Computed values

Crystal & Space group & Case & Theory & Work function [eV] \\
\hline
orthorhombic ZrTi$_2$S(010) surface & Cmcm, #63 & - & r2SCAN & 3.91 \\
tetragonal Cu$_2$BeGeTe$_4$(110) surface & I$\bar{4}$, #82 & - & r2SCAN+rVV10 & 5.20 \\
cubic Y$_3$InN(210) surface & Pm$\bar{3}$m, #221 & - & r2SCAN+rVV10 & 3.32 \\
monoclinic Hf$_5$ZrN$_3$(10$\bar{1}$) surface & C2/m, #12 & - & r2SCAN & 3.48 \\
LaPd5 & P6/mmm & (20-21) surface & r2SCAN & 4.07 \\
rhombohedral Sm$_2$Rh$_3$Zn(02$\bar{2}$1) surface & R$\bar{3}$m, #166 & - & r2SCAN & 3.53 \\
tetragonal PdAu(001) surface & I4$_1$/amd, #141 & - & r2SCAN & 5.30 \\
orthorhombic MoGaSi(111) surface & Cmcm, #63 & - & r2SCAN & 4.52 \\
tetragonal ZrCuSiAs(112) surface & P4/nmm, #129 & - & r2SCAN+rVV10 & 4.47 \\
tetragonal Ca$_3$Rh$_2$(001) surface & I4/mmm, #139 & - & r2SCAN & 2.57 \\
orthorhombic Ni$_3$Si$_4$(011) surface & Pnma, #62 & nonmagnetic calculation & r2SCAN & 4.94 \\
hexagonal Nb$_5$Si$_3$B(21$\bar{3}$0) surface & P6$_3$/mcm, #193 & - & r2SCAN & 4.53 \\
cubic PbLa$_3$I$_3$(110) surface & I4$_1$32, #214 & - & r2SCAN & 2.90 \\
tetragonal LaZrPd$_6$(111) surface & P4/mmm, #123 & - & r2SCAN & 3.73 \\
orthorhombic NbGe(031) surface & Immm, #71 & - & r2SCAN & 4.49 \\
tetragonal PrAuSb$_2$(112) surface & P4/nmm, #129 & - & r2SCAN+rVV10 & 4.31 \\